With r2SCAN meta-GGA, we obtain for the (111) surface of MgNi27Si26 (space group Pm-3m) (no spin) a surface energy γ of 0.77 J m-2.